1. Cs2PbHf2O6 (#14): r²SCAN elastic shear modulus 28 GPa, elastic modulus 74 GPa
2. CoNi3Al4 (#229): r²SCAN crystallographic density D_x 6.07 g/cc, E_hull (compound itself excluded from the hull) -2 meV/atom, cohesive energy (E_coh) 4.78 eV atom⁻¹, density of states at the Fermi energy 0.37 per eV per atom
3. ZnReO3F3(010) (#31): r²SCAN+rVV10 ionization energy (IE) calculated with a semilocal XC functional 9.01 eV, semi-local DFT electron affinity (EA) 5.31 eV
4. PaCo2Zn (#194): r²SCAN cell volume per atom 15.5 A^3/atom
5. CaLu2ZrS6 (C2/m): r²SCAN+rVV10 calculated E_g 1.80 eV
6. Na4MgNiTi2O8 (#123): r²SCAN+U cell volume per atom 10.4 A^3/atom
7. CaV3Sb4 (#69): r²SCAN calculated E_g 0.00 eV
8. Cs3TiMo2(SO4)6 (#2): r²SCAN+U crystallographic density D_x 3.53 g/cc, E_hull (compound itself excluded from the hull) -6 meV/atom
9. LaMoB4 (Pbam), (100) surface: r²SCAN surface energy 2.18 J/m2
10. Mg3FeSi4O12 (#6): r²SCAN+U E_form -2.78 eV atom⁻¹
11. MgGa3GeN5 (#36), B_Ge: the study of a defect (r²SCAN, against HSE06's band edges, with one trapped carrier's self-interaction removed) energy of formation of the defect with the Fermi energy at the gap centre, in the growth limit that favours it 2.05 eV
12. Ti5V4C6(101) (#11): r²SCAN WF 3.80 eV
13. YAl2BO6 (#14): r²SCAN cell volume per atom 9.6 A^3/atom
14. Rb2NaRuBr6 (#87): r²SCAN+rVV10 crystallographic density D_x 4.27 g/cc, E_hull (compound itself excluded from the hull) 36 meV/atom, cohesive energy (E_coh) 3.15 eV atom⁻¹
15. AgAlGe2S4 (#14): r²SCAN+rVV10 cell volume per atom 21.3 A^3/atom
16. LiAlSn2(BO3)4 (R-3): r²SCAN elastic shear modulus 76 GPa, elastic modulus 191 GPa